Calculated properties

Formula, Symmetry, Theory, Result
cubic LaCu4Ag, No. 216, r²SCAN, mean Bader charge (La) 1.39 e; mean Bader charge (Cu) -0.25 e; mean Bader charge (Ag) -0.37 e
Ca2Zn7Ga, P-4m2, r²SCAN, mean Bader charge (Ca) 1.40 e; mean Bader charge (Zn) -0.36 e; mean Bader charge (Ga) -0.30 e
Cu3Au8In2, Cmmm, r²SCAN, mean Bader charge (Cu) 0.34 e; mean Bader charge (Au) -0.34 e; mean Bader charge (In) 0.85 e
monoclinic BaTi3(BO3)4, No. 5, r²SCAN+U, mean Bader charge (Ba) 1.63 e; mean Bader charge (Ti) 2.24 e; mean Bader charge (B) 2.42 e; mean Bader charge (O) -1.50 e
TlY(AsO4)2, I-4m2, r²SCAN, mean Bader charge (Tl) 1.84 e; mean Bader charge (Y) 2.34 e; mean Bader charge (As) 2.82 e; mean Bader charge (O) -1.23 e
trigonal RbLiTeI6, No. 149, r²SCAN+rVV10, mean Bader charge (Rb) 0.83 e; mean Bader charge (Li) 0.90 e; mean Bader charge (Te) 0.95 e; mean Bader charge (I) -0.45 e
hexagonal YAg3Zn2, No. 194, r²SCAN, mean Bader charge (Y) 1.71 e; mean Bader charge (Ag) -0.47 e; mean Bader charge (Zn) -0.15 e
monoclinic Na3YPu2Se6, No. 12, r²SCAN+rVV10, mean Bader charge (Na) 0.86 e; mean Bader charge (Y) 1.96 e; mean Bader charge (Pu) 1.73 e; mean Bader charge (Se) -1.33 e
CaPt2In7, I4/mmm, r²SCAN, mean Bader charge (Ca) 1.28 e; mean Bader charge (Pt) -1.35 e; mean Bader charge (In) 0.20 e
KEu(SO4)2·H2O, P21/c, r²SCAN, mean Bader charge (K) 0.91 e; mean Bader charge (Eu) 2.25 e; mean Bader charge (H) 0.64 e; mean Bader charge (S) 4.09 e; mean Bader charge (O) -1.40 e
triclinic BaSr2Si3O9, No. 2, r²SCAN, mean Bader charge (Ba) 1.65 e; mean Bader charge (Sr) 1.67 e; mean Bader charge (Si) 3.30 e; mean Bader charge (O) -1.65 e
tetragonal Sr2Zn3In4Al, No. 115, r²SCAN, mean Bader charge (Sr) 1.38 e; mean Bader charge (Zn) -0.36 e; mean Bader charge (In) -0.55 e; mean Bader charge (Al) 0.54 e
rhombohedral RbBiBe2Cl8, No. 148, r²SCAN+rVV10, mean Bader charge (Rb) 0.89 e; mean Bader charge (Bi) 1.80 e; mean Bader charge (Be) 1.72 e; mean Bader charge (Cl) -0.77 e
triclinic C24H38N8O8, No. 2, r²SCAN+rVV10, mean Bader charge (C) 0.45 e; mean Bader charge (H) 0.27 e; mean Bader charge (O) -1.28 e; mean Bader charge (N) -1.35 e
cubic V6CoIr, No. 200, r²SCAN, mean Bader charge (V) 0.66 e; mean Bader charge (Co) -1.50 e; mean Bader charge (Ir) -2.47 e
tetragonal LaPd2In2, No. 139, r²SCAN, mean Bader charge (La) 1.63 e; mean Bader charge (Pd) -1.04 e; mean Bader charge (In) 0.22 e
Cs3YBi2S6, C2/m, r²SCAN+rVV10, mean Bader charge (Cs) 0.79 e; mean Bader charge (Y) 2.04 e; mean Bader charge (Bi) 1.38 e; mean Bader charge (S) -1.19 e
tetragonal Nb2MoIn, No. 123, r²SCAN, mean Bader charge (Nb) 0.54 e; mean Bader charge (Mo) -0.49 e; mean Bader charge (In) -0.59 e
triclinic C22H24N4NiO8, No. 2, r²SCAN+rVV10, mean Bader charge (N) -1.33 e; mean Bader charge (H) 0.26 e; mean Bader charge (Ni) 1.35 e; mean Bader charge (C) 0.35 e; mean Bader charge (O) -1.26 e
Nb4Fe5Zn, P4/mmm, r²SCAN, mean Bader charge (Nb) 0.79 e; mean Bader charge (Fe) -0.61 e; mean Bader charge (Zn) -0.15 e
tetragonal YPd5Al, No. 123, r²SCAN, mean Bader charge (Y) 1.73 e; mean Bader charge (Pd) -0.74 e; mean Bader charge (Al) 1.98 e
tetragonal LaMn9Si4, No. 140, r²SCAN, mean Bader charge (La) 1.52 e; mean Bader charge (Mn) 0.17 e; mean Bader charge (Si) -0.76 e
Cs2MnSn3O8, R3m, r²SCAN+U, mean Bader charge (Cs) 0.87 e; mean Bader charge (Mn) 1.51 e; mean Bader charge (Sn) 2.49 e; mean Bader charge (O) -1.34 e
Sc3Ir2CuAl3, P-62m, r²SCAN, mean Bader charge (Sc) 1.59 e; mean Bader charge (Ir) -2.99 e; mean Bader charge (Cu) -2.74 e; mean Bader charge (Al) 1.31 e
cubic LaAgZn2, No. 216, r²SCAN, mean Bader charge (La) 1.34 e; mean Bader charge (Ag) -0.70 e; mean Bader charge (Zn) -0.32 e
orthorhombic Mg6Ga5Bi, No. 65, r²SCAN, mean Bader charge (Mg) 1.50 e; mean Bader charge (Ga) -1.48 e; mean Bader charge (Bi) -1.60 e
tetragonal Zr4Co4Si7, No. 139, r²SCAN, mean Bader charge (Zr) 1.41 e; mean Bader charge (Co) -0.64 e; mean Bader charge (Si) -0.44 e
cubic Sc2RhPt, No. 225, r²SCAN, mean Bader charge (Sc) 1.63 e; mean Bader charge (Rh) -1.38 e; mean Bader charge (Pt) -1.89 e
rhombohedral SrCa2Ag9, No. 166, r²SCAN, mean Bader charge (Sr) 1.41 e; mean Bader charge (Ca) 1.37 e; mean Bader charge (Ag) -0.46 e
tetragonal Ni2Pt, No. 141, r²SCAN, mean Bader charge (Ni) 0.28 e; mean Bader charge (Pt) -0.57 e
tetragonal SrAu4Al4, No. 87, r²SCAN, mean Bader charge (Sr) 1.50 e; mean Bader charge (Au) -2.24 e; mean Bader charge (Al) 1.87 e
orthorhombic Ca6Pd5In, No. 71, r²SCAN, mean Bader charge (Ca) 1.33 e; mean Bader charge (Pd) -1.42 e; mean Bader charge (In) -0.85 e